Simulation summary

TaWSe4 (P-6m2) (gap: HSE06, wavelength: 450, period: 100, width: 30, height: 150) was studied in r2SCAN, with independent particles, where its refractive index n of the film at 450 nm equals 3.97 and its imaginary refractive index k of the film at 450 nm equals 1.35.